Computed values

When the 119Sn Mössbauer spectrum of monoclinic Ca3Sn4Zn2 (C2/m) is calculated with r2SCAN, the ⟨δ⟩ relative to CaSnO3 or SnO2 is 2.01 mm/s.
We ran r²SCAN+rVV10 on the 119Sn Mössbauer spectrum of monoclinic BrCl5Sn3 (C2/m) and found that its ⟨δ⟩ relative to CaSnO3 or SnO2 is 4.15 mm/s.
We ran r2SCAN on the 119Sn Mössbauer spectrum of monoclinic Ca2In3Sn4 (C2/m) and found that its ⟨δ⟩ relative to CaSnO3 or SnO2 is 2.43 mm/s.
We ran r2SCAN on the 119Sn Mössbauer spectrum of La2Rh3PdSn4 (P-4m2) and found that its ⟨δ⟩ relative to CaSnO3 or SnO2 is 1.68 mm/s.
When the 119Sn Mössbauer spectrum of RhSn (P6/mmm) is calculated with r2SCAN, the ⟨δ⟩ relative to CaSnO3 or SnO2 is 1.82 mm/s.
When the 119Sn Mössbauer spectrum of Sr2Pd4InSn3 (P-4m2) is calculated with r2SCAN, the ⟨δ⟩ relative to CaSnO3 or SnO2 is 1.83 mm/s.
When the 119Sn Mössbauer spectrum of orthorhombic Ag4Ho3Sn4 (Immm) is calculated with r2SCAN, the ⟨δ⟩ relative to CaSnO3 or SnO2 is 1.70 mm/s.
We ran r2SCAN on the 119Sn Mössbauer spectrum of orthorhombic Mg2Sn2YZn (Pmc2_1) and found that its ⟨δ⟩ relative to CaSnO3 or SnO2 is 1.85 mm/s.
We ran r2SCAN on the 119Sn Mössbauer spectrum of rhombohedral Au3Ca2Sn2 (R-3m) and found that its ⟨δ⟩ relative to CaSnO3 or SnO2 is 1.96 mm/s.
When the 119Sn Mössbauer spectrum of monoclinic ordered Sn0.75Ge0.25Se (P2/c) is calculated with r²SCAN+rVV10, the ⟨δ⟩ relative to CaSnO3 or SnO2 is 3.64 mm/s.
When the 119Sn Mössbauer spectrum of monoclinic Ge2La4Sn5 (P2/m) is calculated with r2SCAN, the ⟨δ⟩ relative to CaSnO3 or SnO2 is 2.22 mm/s.
We ran r2SCAN on the 119Sn Mössbauer spectrum of tetragonal AsCa2Pd4Sn3 (P-4m2) and found that its ⟨δ⟩ relative to CaSnO3 or SnO2 is 1.88 mm/s.
When the 119Sn Mössbauer spectrum of orthorhombic ordered SnSe0.75S0.25 (Pmn2_1) is calculated with r²SCAN+rVV10, the ⟨δ⟩ relative to CaSnO3 or SnO2 is 3.62 mm/s.
When the 119Sn Mössbauer spectrum of LiSn3Cl7 (C2221) is calculated with r²SCAN+rVV10, the ⟨δ⟩ relative to CaSnO3 or SnO2 is 4.09 mm/s.
We ran r2SCAN on the 119Sn Mössbauer spectrum of monoclinic CeLaRu2Sn2 (Cm) and found that its ⟨δ⟩ relative to CaSnO3 or SnO2 is 1.82 mm/s.
When the 119Sn Mössbauer spectrum of orthorhombic Ga2In3Sn3 (Immm) is calculated with r2SCAN, the ⟨δ⟩ relative to CaSnO3 or SnO2 is 2.80 mm/s.
We ran r2SCAN on the 119Sn Mössbauer spectrum of Sr2PdGa3Sn4 (P-4m2) and found that its ⟨δ⟩ relative to CaSnO3 or SnO2 is 2.15 mm/s.
When the 119Sn Mössbauer spectrum of monoclinic La3PtSn3 (C2/m) is calculated with r2SCAN, the ⟨δ⟩ relative to CaSnO3 or SnO2 is 1.91 mm/s.
When the 119Sn Mössbauer spectrum of rhombohedral AgAuSn2 (R3m) is calculated with r2SCAN, the ⟨δ⟩ relative to CaSnO3 or SnO2 is 2.37 mm/s.
We ran r2SCAN on the 119Sn Mössbauer spectrum of tetragonal La2Pt3RhSn4 (P-4m2) and found that its ⟨δ⟩ relative to CaSnO3 or SnO2 is 1.58 mm/s.
When the 119Sn Mössbauer spectrum of monoclinic Cu4Er3Sn4 (C2/m) is calculated with r2SCAN, the ⟨δ⟩ relative to CaSnO3 or SnO2 is 1.67 mm/s.
When the 119Sn Mössbauer spectrum of tetragonal Rh4Sn6Y (I-42m) is calculated with r2SCAN, the ⟨δ⟩ relative to CaSnO3 or SnO2 is 1.85 mm/s.
We ran r2SCAN on the 119Sn Mössbauer spectrum of orthorhombic Ru2Sn7Y3 (Cmmm) and found that its ⟨δ⟩ relative to CaSnO3 or SnO2 is 1.99 mm/s.
We ran r2SCAN on the 119Sn Mössbauer spectrum of monoclinic Al2Sn4Y3 (C2/m) and found that its ⟨δ⟩ relative to CaSnO3 or SnO2 is 2.00 mm/s.
When the 119Sn Mössbauer spectrum of tetragonal InLa2Sn9 (P4/mmm) is calculated with r2SCAN, the ⟨δ⟩ relative to CaSnO3 or SnO2 is 2.62 mm/s.
We ran r2SCAN on the 119Sn Mössbauer spectrum of LiSn3Sb(PO4)6 (R3) and found that its ⟨δ⟩ relative to CaSnO3 or SnO2 is -0.31 mm/s.
We ran r2SCAN on the 119Sn Mössbauer spectrum of La8Sn5Bi (I-4) and found that its ⟨δ⟩ relative to CaSnO3 or SnO2 is 1.91 mm/s.
When the 119Sn Mössbauer spectrum of orthorhombic MnS4Sn2 (Imma) is calculated with r2SCAN, the ⟨δ⟩ relative to CaSnO3 or SnO2 is 2.81 mm/s.
We ran r2SCAN on the 119Sn Mössbauer spectrum of orthorhombic PtRhSn2 (Pmc2_1) and found that its ⟨δ⟩ relative to CaSnO3 or SnO2 is 1.72 mm/s.
When the 119Sn Mössbauer spectrum of monoclinic Mg5Sn6Y (C2/m) is calculated with r2SCAN, the ⟨δ⟩ relative to CaSnO3 or SnO2 is 2.35 mm/s.
We ran r2SCAN on the 119Sn Mössbauer spectrum of Ca3AgSn3 (C2/m) and found that its ⟨δ⟩ relative to CaSnO3 or SnO2 is 1.93 mm/s.
When the 119Sn Mössbauer spectrum of orthorhombic Al4Ba7Sn9 (Fmm2) is calculated with r2SCAN, the ⟨δ⟩ relative to CaSnO3 or SnO2 is 2.03 mm/s.